Calculated properties

hybrid DFT (HSE06) predicts that the germanium-silicon pair (GeAl–SiAl) in alpha-alumina (R-3c, No. 167) (in its lowest form at each charge) (remark: the pair may not be bound; its two charges lie on unlike sites or axes; not checked against measurements) has a (0/2+) transition level above the valence band of 5.16 eV, a pressure coefficient of the (+2/0) transition level relative to the valence band maximum of 27 meV/GPa and a d[EC − ε(+2/0)]/dP of 24 meV/GPa. HSE06 + a hydrogenic model with r²SCAN's band mass predicts that a selenium dopant on a nitrogen site (SeN) in indium nitride (InN) (remark: an unsure finite-size correction; this method missed its lab check) has a (0/+) donor level above the valence band of 0.68 eV and a (0/+) donor level below the conduction band of 0.00 eV. HISS predicts that an osmium dopant on a gallium site (OsGa) in gallium arsenide (GaAs) (net spin 0 μB at charge +1 and 1 μB at charge 0) (remark: this method missed its lab check) has a (0/+) donor level above the valence band of 0.82 eV and a (0/+) donor level below the conduction band of 0.90 eV. hybrid DFT (HSE06) predicts that C on O's site next to S on O's site in α-quartz SiO2 (P3221) (in its lowest form at each charge) (remark: not checked against measurements) has a (0/+) donor level above the valence band of 3.53 eV, a pressure coefficient of the (+1/0) transition level relative to the valence band maximum of 55 meV/GPa and a d[EC − ε(+1/0)]/dP of 51 meV/GPa. hybrid DFT (HSE06) predicts that the boron-scandium pair (BSi–ScSi) in 4H-silicon carbide (P63mc, No. 186) (in its lowest form at each charge) (remark: the pair may not be bound; not checked against measurements) has a (2−/−) double acceptor level above the valence band of 1.49 eV, a pressure coefficient of the (-1/-2) transition level relative to the valence band maximum of 8 meV/GPa and a d[EC − ε(-1/-2)]/dP of -6 meV/GPa. DFT (r2SCAN) gives the silicon-zinc pair (SiAl–ZnAl) in aluminum nitride (AlN) (in its lowest form at each charge) (remark: not checked against measurements) a (0/+) donor level above the valence band of 0.13 eV, a pressure coefficient of the (+1/0) transition level relative to the valence band maximum of 1 meV/GPa and a d[EC − ε(+1/0)]/dP of 41 meV/GPa. DD-r²SCAN predicts that Co on C's site in C (Fd-3m) (net spin 0 μB at charge +1 and 1 μB at charge 0) has a (0/+) donor level above the valence band of 1.99 eV and a (0/+) donor level below the conduction band of 3.59 eV. hybrid DFT (HSE06) gives a palladium dopant on an aluminum site (PdAl) in cubic ordered AlSb0.75As0.25 (P-43m, No. 215) (an ordered alloy) (remark: spin-orbit coupling matters here, and is left out; less sure for a partly filled d or f shell) a (0/+) donor level above the valence band of 0.21 eV, a (0/+) donor level below the conduction band of 1.21 eV, a (−/0) acceptor level above the valence band of 0.62 eV and a (−/0) acceptor level below the conduction band of 0.80 eV. DD-r²SCAN predicts that the lanthanum-tin pair (LaHf–SnHf) in baddeleyite-type hafnium oxide (in its lowest form at each charge) (remark: not checked against measurements) has a (−/0) acceptor level above the valence band of 1.46 eV, a pressure coefficient of the (0/-1) transition level relative to the valence band maximum of 8 meV/GPa and a d[EC − ε(0/-1)]/dP of 0 meV/GPa. r²SCAN with HSE06 band edges predicts that interstitial boron (B_i) in cubic ordered Mg0.125Zn0.875Se (F-43m, No. 216) (an ordered alloy) (remark: a lower state may be missing; the host's gap may be too narrow) has a (0/+) donor level above the valence band of 1.65 eV, a (0/+) donor level below the conduction band of 0.85 eV, a (−/0) acceptor level above the valence band of 2.27 eV and a (−/0) acceptor level below the conduction band of 0.22 eV. DD-PBE0 on r²SCAN geometries predicts that interstitially incorporated Ir in amorphous Y2O3 (mean over cells' lowest sites) (remark: not checked against measurements; a learned potential made the glass) has a (2+/3+) triple donor level above the valence band of 2.29 eV, a (+/2+) double donor level above the valence band of 2.97 eV and a (−/+) transition level above the valence band of 4.13 eV. hybrid DFT (HSE06) gives the lanthanum-silicon pair (LaHf–SiHf) in hafnon (hafnium silicate) (in its lowest form at each charge) (remark: the pair may not be bound; not checked against measurements) a (3−/2−) triple acceptor level above the valence band of 5.83 eV, a pressure coefficient of the (-2/-3) transition level relative to the valence band maximum of 51 meV/GPa and a d[EC − ε(-2/-3)]/dP of -27 meV/GPa.